Computed values

We ran r2SCAN on an In atom (bonded to 6 O; 2.56 Å from the defect) at interstitial H (charge -1; as a hydroxyl; nearest metals Ga at 2.2 Å, In at 2.6 Å, Ga at 2.8 Å, Ga at 2.8 Å and Ga at 3.1 Å) in amorphous InGaO_x (In/Ga = 1/5) (remark: not checked against measurements; a learned potential made the glass; metals trap two of the electrons, and in HSE06 such forms are almost never as stable as charge +1; includes a lasting rearrangement of the glass; without the cell's charged background, about 0.2 eV higher per unit of positive charge; with the core hole its sign may differ) and found that its initial-state indium 1s core-electron binding energy minus its mean value in the film without defects is -0.81 eV and its initial-state In 1s core-level shift (CLS) from the same atom's binding energy in the pristine structure is -0.24 eV. When interstitial O diffusion in molybdenum disilicide (I4/mmm) (in the fastest direction, within the (001) plane, under 1 bar of O2, as if the solution stayed dilute and no compound formed) is calculated with r2SCAN+rVV10 + harmonic transition-state theory on rescaled r2SCAN geometries and vibrations (remark: not checked against measurements), the log₁₀[Φ/(atoms m⁻¹ s⁻¹)] at 100 °C is -8.8, the log₁₀[Φ/(atoms m⁻¹ s⁻¹)] at 400 °C is 3.3 and the log₁₀[Φ/(atoms m⁻¹ s⁻¹)] at 800 °C is 9.0.